First-principles data

With DFT-r2SCAN, we obtain for Cl<sub>O</sub>–F<sub>O</sub> in alpha-Al<sub>2</sub>O<sub>3</sub> [R-3c, No. 167] (in its lowest form at each charge) (remark: the pair may not be bound; not checked against measurements) a lowest principal elastic dipole moment at charge +2 and E<sub>F</sub> = E<sub>v</sub> (positive sign: defect expands the lattice) of 13.0 eV, a second-largest principal value of the elastic dipole tensor P<sub>ij</sub> at q = +2 with the Fermi level at the valence band edge (positive sign for expansion) of 18.8 eV and a largest principal value of the elastic dipole tensor in charge state +2 with the Fermi level at the VBM (positive for lattice expansion) of 41.9 eV.